Q: What does transition-state theory on r2SCAN+rVV10 give for the reaction MoO2Cl* + H2 → MoHO2* + HCl on TiN(111), with a full layer of O in the places of the next N, and H on one O in three, carrying the product of O-H* + MoO2Cl2 → O-MoO2Cl* + HCl (0.93 nm² supercell, gas pressure 10 Pa) (remark: not checked against measurements; a structure isn't fully relaxed; with estimated vibrations)?
A: The log10(k_rev/s⁻¹) at 250 °C is 9.6 and the log10 of the reactive uptake coefficient at 250 °C is -18.2.